Computed values

[r²SCAN+rVV10] K2NaGaAs2 (Ibam): elastic modulus c11 = 42.3 GPa, elastic modulus c12 = 17.4 GPa, elastic modulus c13 = 10.5 GPa, elastic modulus c22 = 44.0 GPa, elastic modulus c23 = 16.9 GPa, elastic modulus c33 = 58.1 GPa
[r²SCAN] K2Pt(H2O2)(CN)4 (C2/c): elastic modulus c46 = -1.2 GPa